Simulation summary

Task: estimate the TASK result for CdAl4Sb4S (R3m).
Answer: electron effective mass m* 0.25 mₑ

Task: estimate the PET-OMAD-S (machine-learned potential) result for Al$_{4}$Au$_{5}$Ca$_{2}$Pt (No. 65).
Answer: incompressibility 104 GPa